Computed values

Crystal & Symmetry & Case & Theory & Remark & Result & lab value \\
\hline
PtIrCu2Al2 & Fmm2 & - & r2SCAN & - & average volume per atom 14 Å³/atom & - \\
TiMnIrRu & P42/mmc & - & MS1 & - & average volume per atom 14 Å³/atom & - \\
rhombohedral RhBO₃ & R-3c & - & PBEsol & - & elastic modulus C33 246.2 GPa; elastic modulus C44 131.7 GPa; Hill-averaged Poisson ratio 0.288; longitudinal wave velocity of the polycrystalline aggregate 8.007 km/s; aggregate shear-wave velocity V_S 4.366 km/s; Debye temperature derived from elastic moduli 700.2 K & - \\
orthorhombic Al₂AsSb & Aem2 & at the lattice parameters of Ga₂AsSb & PBE0 & - & computed smallest direct gap 2.339 eV & - \\
orthorhombic Nd₂Co₂Al & Immm & - & PBEsol+DMFT & - & maximum PM-phase persistent d-shell moment 0.168 μB; largest instantaneous d-shell magnetic moment 1.432 μB; quasiparticle mass enhancement 1/Z 1.264 & - \\
monoclinic Sb & C2/m & - & vdW-DF & doubtful & Hill-averaged Poisson ratio 0.262 & Sb (R-3m): Poisson's ratio = 0.251 \\
cubic MnRhCoGe & F-43m & - & LDA & - & density of states within about 0.2 eV of the Fermi energy 0.406 states/eV per atom; average v_F 4.414 10⁵ m/s; DOS spin polarization near E_F 27.32 %; maximum atom-resolved spin moment 3.148 μB & - \\
tetragonal Sr₅Bi₂OTe & P4/mmm & - & PBEsol & - & m_e* 0.19 m₀ & - \\
SiGe & P-6m2 & - & WC & - & incompressibility 79 GPa & - \\
orthorhombic CsAg₃F₆ & Cmmm & - & SevenNet-l3i5 (machine-learned potential) & without LO-TO splitting & highest Γ-point phonon frequency 383 1/cm & - \\
tetragonal CaInAlSe₄ & I-4 & biaxial ε_∥ = -1%, (100) plane & HSE06 & - & unit-cell parameter c 9.407 Å; theoretical density 4.002 g cm⁻³; average distance from each atom to its closest neighbor 2.486 Å; shortest center-to-vertex distance in the In coordination polyhedron 2.581 Å; longest In bond length in the first coordination shell 2.585 Å; out-of-plane strain ε_⊥ for the (100) orientation 0.718 % & - \\
Nb2GeAs3 & P-4m2 & - & LDA & - & average volume per atom 17 Å³/atom & - \\